DFT results

| crystal | symmetry | system | method | result |
|---|---|---|---|---|
| nickeline (nickel monoarsenide) | P63/mmc | +2% biaxial strain in the (0001) plane, other dimensions held | PBEsol | density of states within about 0.2 eV of the Fermi level 0.631 states/eV per atom; Drude plasma energy (mean over directions) 6.372 eV; Drude plasma energy (in the basal plane) 6.406 eV; Drude plasma energy (along c) 6.302 eV; resistivity times mean free path, ρλ (mean over directions) 7.885 10⁻¹⁶ Ω m²; resistivity times mean free path, ρλ (in the basal plane) 7.822 10⁻¹⁶ Ω m² |
| RuCu2Al | F-43m | on the lattice of NiCu2Al | AM05 | mean Fermi velocity 5.461 10⁵ m/s |
| tetragonal YC2 | I4/mmm | - | PW91 | density of states within about 0.2 eV of the Fermi level 0.263 states/eV per atom; mean Fermi velocity 9.125 10⁵ m/s |
| wurtzite boron nitride | - | - | PBE | hole mass (harmonic mean over directions) 0.694 m_e |